DFT results

Ca3Au4 in R-3 by r2SCAN → plasma frequency 3.54 eV, rms Fermi velocity 5.53 ×10⁵ m/s, resistivity times mean free path 22.8 ×10⁻¹⁶ Ω m², lowest plasma frequency 3.45 eV, highest plasma frequency 3.73 eV, resistivity times mean free path along best axis 20.3 ×10⁻¹⁶ Ω m²
V2W4Mo3 in P-3m1 by r2SCAN → plasma frequency 6.47 eV, rms Fermi velocity 7.53 ×10⁵ m/s, resistivity times mean free path 9.48 ×10⁻¹⁶ Ω m², lowest plasma frequency 6.22 eV, highest plasma frequency 6.60 eV, resistivity times mean free path along best axis 9.27 ×10⁻¹⁶ Ω m²
CrCoIr2 in Pmm2 by r2SCAN → plasma frequency 5.25 eV, rms Fermi velocity 4.34 ×10⁵ m/s, resistivity times mean free path 8.18 ×10⁻¹⁶ Ω m², lowest plasma frequency 4.38 eV, highest plasma frequency 6.02 eV, resistivity times mean free path along best axis 6.46 ×10⁻¹⁶ Ω m²
Li4Ba3Sn8 in #12 by r2SCAN → plasma frequency 1.59 eV, rms Fermi velocity 4.44 ×10⁵ m/s, resistivity times mean free path 90.2 ×10⁻¹⁶ Ω m², lowest plasma frequency 1.08 eV, highest plasma frequency 2.14 eV, resistivity times mean free path along best axis 54.0 ×10⁻¹⁶ Ω m²
LaIrC2 in Cc by r2SCAN → plasma frequency 1.20 eV, rms Fermi velocity 2.32 ×10⁵ m/s, resistivity times mean free path 83.2 ×10⁻¹⁶ Ω m², lowest plasma frequency 0.65 eV, highest plasma frequency 1.44 eV, resistivity times mean free path along best axis 58.9 ×10⁻¹⁶ Ω m²
Cu2Au6Al in #12 by r2SCAN → plasma frequency 6.96 eV, rms Fermi velocity 10.4 ×10⁵ m/s, resistivity times mean free path 11.1 ×10⁻¹⁶ Ω m², lowest plasma frequency 5.86 eV, highest plasma frequency 7.68 eV, resistivity times mean free path along best axis 9.34 ×10⁻¹⁶ Ω m²
VW in #129 by r2SCAN → plasma frequency 7.15 eV, rms Fermi velocity 5.47 ×10⁵ m/s, resistivity times mean free path 6.09 ×10⁻¹⁶ Ω m², lowest plasma frequency 7.11 eV, highest plasma frequency 7.23 eV, resistivity times mean free path along best axis 6.02 ×10⁻¹⁶ Ω m²
ZrFe in #221 by r2SCAN → plasma frequency 3.87 eV, rms Fermi velocity 4.48 ×10⁵ m/s, resistivity times mean free path 16.3 ×10⁻¹⁶ Ω m²
YZnGa in #44 by r2SCAN → plasma frequency 4.88 eV, rms Fermi velocity 5.70 ×10⁵ m/s, resistivity times mean free path 12.6 ×10⁻¹⁶ Ω m², lowest plasma frequency 4.19 eV, highest plasma frequency 5.72 eV, resistivity times mean free path along best axis 8.93 ×10⁻¹⁶ Ω m²
BiPtSe in #198 by r2SCAN → plasma frequency 3.43 eV, rms Fermi velocity 4.68 ×10⁵ m/s, resistivity times mean free path 21.3 ×10⁻¹⁶ Ω m²
VCoNiRh in #47 by r2SCAN → plasma frequency 4.00 eV, rms Fermi velocity 4.13 ×10⁵ m/s, resistivity times mean free path 14.1 ×10⁻¹⁶ Ω m², lowest plasma frequency 3.88 eV, highest plasma frequency 4.12 eV, resistivity times mean free path along best axis 13.2 ×10⁻¹⁶ Ω m²
Zr3Co in #62 by r2SCAN → plasma frequency 2.11 eV, rms Fermi velocity 1.70 ×10⁵ m/s, resistivity times mean free path 20.0 ×10⁻¹⁶ Ω m², lowest plasma frequency 2.00 eV, highest plasma frequency 2.27 eV, resistivity times mean free path along best axis 18.2 ×10⁻¹⁶ Ω m²
Pt13B2 in P-1 by r2SCAN → plasma frequency 6.88 eV, rms Fermi velocity 7.02 ×10⁵ m/s, resistivity times mean free path 7.72 ×10⁻¹⁶ Ω m², lowest plasma frequency 6.52 eV, highest plasma frequency 7.14 eV, resistivity times mean free path along best axis 7.32 ×10⁻¹⁶ Ω m²
Pd6SbTe2 in #107 by r2SCAN → plasma frequency 4.05 eV, rms Fermi velocity 5.24 ×10⁵ m/s, resistivity times mean free path 16.2 ×10⁻¹⁶ Ω m², lowest plasma frequency 1.59 eV, highest plasma frequency 4.83 eV, resistivity times mean free path along best axis 11.5 ×10⁻¹⁶ Ω m²
Sc3Ni4Ga2 in #12 by r2SCAN → plasma frequency 3.53 eV, rms Fermi velocity 3.57 ×10⁵ m/s, resistivity times mean free path 15.5 ×10⁻¹⁶ Ω m², lowest plasma frequency 2.57 eV, highest plasma frequency 4.53 eV, resistivity times mean free path along best axis 10.3 ×10⁻¹⁶ Ω m²
awaruite (FeNi3) by r2SCAN → plasma frequency 6.97 eV, rms Fermi velocity 5.80 ×10⁵ m/s, resistivity times mean free path 8.19 ×10⁻¹⁶ Ω m², spin polarisation of current 72 %
AgAu6In in #38 by r2SCAN → plasma frequency 7.43 eV, rms Fermi velocity 11.7 ×10⁵ m/s, resistivity times mean free path 10.8 ×10⁻¹⁶ Ω m², lowest plasma frequency 7.37 eV, highest plasma frequency 7.49 eV, resistivity times mean free path along best axis 10.5 ×10⁻¹⁶ Ω m²
GaSn2Bi in #160 by r2SCAN+rVV10 → plasma frequency 7.28 eV, rms Fermi velocity 11.4 ×10⁵ m/s, resistivity times mean free path 11.0 ×10⁻¹⁶ Ω m², lowest plasma frequency 6.24 eV, highest plasma frequency 9.01 eV, resistivity times mean free path along best axis 7.60 ×10⁻¹⁶ Ω m²
PtAgAu2 in #123 by r2SCAN → plasma frequency 6.73 eV, rms Fermi velocity 8.65 ×10⁵ m/s, resistivity times mean free path 10.8 ×10⁻¹⁶ Ω m², lowest plasma frequency 6.66 eV, highest plasma frequency 6.86 eV, resistivity times mean free path along best axis 10.3 ×10⁻¹⁶ Ω m²
TiPd5In4 in #123 by r2SCAN → plasma frequency 4.66 eV, rms Fermi velocity 5.88 ×10⁵ m/s, resistivity times mean free path 15.0 ×10⁻¹⁶ Ω m², lowest plasma frequency 2.30 eV, highest plasma frequency 5.47 eV, resistivity times mean free path along best axis 10.9 ×10⁻¹⁶ Ω m²
La2TeI2 in #166 by r2SCAN+rVV10 → plasma frequency 2.68 eV, rms Fermi velocity 4.55 ×10⁵ m/s, resistivity times mean free path 33.5 ×10⁻¹⁶ Ω m², lowest plasma frequency 0.22 eV, highest plasma frequency 3.28 eV, resistivity times mean free path along best axis 22.4 ×10⁻¹⁶ Ω m²
SrAg2Sb2 in P4/nmm by r2SCAN+rVV10 → plasma frequency 4.39 eV, rms Fermi velocity 8.80 ×10⁵ m/s, resistivity times mean free path 23.6 ×10⁻¹⁶ Ω m², lowest plasma frequency 1.51 eV, highest plasma frequency 5.27 eV, resistivity times mean free path along best axis 16.6 ×10⁻¹⁶ Ω m²
La4Bi2PSe in #10 by r2SCAN+rVV10 → plasma frequency 2.99 eV, rms Fermi velocity 5.91 ×10⁵ m/s, resistivity times mean free path 32.6 ×10⁻¹⁶ Ω m², lowest plasma frequency 2.91 eV, highest plasma frequency 3.04 eV, resistivity times mean free path along best axis 31.9 ×10⁻¹⁶ Ω m²
LaAgCd in P-6m2 by r2SCAN → plasma frequency 3.99 eV, rms Fermi velocity 5.33 ×10⁵ m/s, resistivity times mean free path 18.7 ×10⁻¹⁶ Ω m², lowest plasma frequency 3.51 eV, highest plasma frequency 4.21 eV, resistivity times mean free path along best axis 18.2 ×10⁻¹⁶ Ω m²